Simulation summary

Crystal & Method & Remark & Result \\
\hline
MoTe2 on In2Se3-tet & HSE06 with r2SCAN's spin-orbit shift & - & computed energy gap of In$_2$Se$_3$-tet 1.504 eV; computed energy gap of MoTe$_2$ 1.367 eV \\
largely disordered Y$_3$Zn/a-Al$_2$O$_3$ interface, with 2 O/nm² at the interface & r2SCAN with HSE06 band edges & a learned potential made the glass; doubtful & E$_F$ − E$_v$ at the interface 5.066 eV \\